At the PBEsol level, Ca2Co3Cu (space group R-3m) shows an elastic constant C13 of 51.81 GPa, an elastic constant C33 of 156.1 GPa, an elastic constant C44 of 41.44 GPa, a maximum spin magnetic moment on a single atom of 1.294 μ_B, a Hill-averaged Poisson ratio of 0.294 and a longitudinal sound velocity v_l (polycrystalline) of 5.145 km s⁻¹.